| crystal | symmetry | theory | alloy formation enthalpy from the Imm2 parent compounds Ti₂MoRuN₂ and V₂MoRuN₂ [meV/atom] |
|---|---|---|---|
| TiVMoRuN₂ | C2 | RPA@r²SCAN | -10.97 |